Calculations on SiPSe (space group C2, No. 5) (scheme: MBD, parts: layers) with HSE06+MBD (on r²SCAN+rVV10's structures) yield an exfoliation energy in HSE06+MBD of 10.9 meV/Å².

With HSE06+MBD (on r²SCAN+rVV10's structures), we obtain for TeSe2 (space group P-3m1, No. 164) (scheme: MBD, parts: layers) an exfoliation energy in HSE06+MBD of 13.9 meV/Å².